At the transition-state theory on HSE06-D3(BJ)//r²SCAN+rVV10 level, MoOCl4 adsorbed on a full inhibitor layer of bis(dimethylamino)dimethylsilane (bound by SiMe2(NMe2)2 + H* → SiC4H12N* + C2H7N; 1.8 per nm²) on amorphous Al2O3 with 7.2 OH/nm² (cell footprint 1.11 nm²) (remark: not checked against measurements; its electronic state is in doubt; one patch of a glass that a learned potential made; the slab has a lower form; with estimated vibrations) shows an Arrhenius E_des for intact molecular desorption at 400 °C of 0.58 eV, a lg(k_des/s⁻¹), molecular desorption, T = 250 °C of 11.0, a lg(k_des/s⁻¹), molecular desorption, T = 400 °C of 12.3 and a lg(k_des/s⁻¹), molecular desorption, T = 550 °C of 13.0.